Simulation summary

1. Ca3HfV12O32 (space group C2/m): r2SCAN+U (remark: the magnetic order is undecided) largest atomic moment 1.41 μB, magnetisation 0.11 T, lead of parallel spins over the best other order 0.0 meV per magnetic atom
2. MgFeTi4O10 (space group Amm2), (010) surface: r2SCAN+U adsorption energy of H2O on a metal or metalloid ion -1.02 eV, adsorption energy of NH3 on a metal or metalloid ion -1.06 eV, adsorption energy of H2O on a metal or metalloid ion less that of NH3 0.04 eV
3. GdScO2 (space group R-3m), interstitial He: r2SCAN meta-GGA change of the cell's net moment with one He atom added 0.00 μB
4. SnZrCu2 (space group #194), (21-30) surface: DFT (PBEsol) work function 4.62 eV
5. ZnCd2Hg2Te5 (space group #119), (001) surface: r2SCAN+rVV10 surface energy 0.23 J/m2
6. α-Cu2BaSe2: r2SCAN+rVV10 density 6.59 g/cm³, energy above competing phases -6 meV/atom, cohesive energy 4.24 eV/atom
7. Ag7PbCr8Zr8S32 (space group Fmm2): r2SCAN meta-GGA bulk modulus 76 GPa
8. Ag3AsS4 (silver thioarsenate) (space group #31), N interstitial (N(i)): the study of a defect in DD-RSH-CAM (with r2SCAN's lattice and size correction) defect's deepest level by DD-RSH-CAM, from the nearer band edge 0.52 eV
9. AlIn2N3 (space group #36), Cl interstitial (Cl(i)): r2SCAN meta-GGA (remark: with the framework broken) binding energy of one added Cl atom -4.33 eV
10. In2Pd3Sr (space group #191), (30-31) surface: r2SCAN meta-GGA work function 3.72 eV
11. KBiC2O6 (space group #15): HSE06 hybrid DFT volume 14.3 Å³/atom
12. WIn3O7 (space group #63): r2SCAN meta-GGA net moment 0.00 μB/atom
13. InPtMg (space group #216), (110) surface: r2SCAN+rVV10 work function 4.11 eV
14. Zr7Bi16GeO40 (space group #8): r2SCANh computed band gap with spin-orbit coupling 2.16 eV, density 9.23 g/cm³, energy above competing phases 97 meV/atom
15. Sc2Mg (space group Cmcm): r2SCAN meta-GGA (remark: the magnetic order is undecided) net moment 0.35 μB/atom
16. La3CsO5 (space group #62): r2SCAN meta-GGA volume 21.3 Å³/atom
17. ScRu4Sn3 (space group I4/mmm): r2SCAN meta-GGA energy of formation -0.38 eV/atom
18. Ga9Ir3Sm2 (space group #63): r2SCAN meta-GGA volume 16.8 Å³/atom
19. SrCu9Si2 (space group I41/amd), (210) surface: r2SCAN meta-GGA work function 4.02 eV
20. cubic zirconium pyrophosphate (space group #205): r2SCAN, harmonic lowest optical phonon at Γ (negative if imaginary) by r2SCAN -48 cm⁻¹, highest phonon at Γ without the LO shift by r2SCAN 1283 cm⁻¹, lowest phonon among the waves that double the cell (negative if imaginary) by r2SCAN -83 cm⁻¹, most imaginary phonon (negative, or 0 if there is none) by r2SCAN -83 cm⁻¹, top of the phonon spectrum by r2SCAN 1287 cm⁻¹
21. PbSb2Te4 (space group R-3m): HSE06+D3 energy of formation -0.21 eV/atom
22. Pd13Se2 (space group #2), (001) surface: RPBE adsorption energy of whole H2 in RPBE -0.20 eV
23. SrSeO3 (strontium selenite) (space group #62): r2SCAN meta-GGA shear modulus 29 GPa, Young's modulus 74 GPa
24. NiMg3O4 (space group #221): HSE06 hybrid DFT largest atomic moment 1.67 μB, magnetisation 0.00 T, lead of parallel spins over the best other order -135 meV per magnetic atom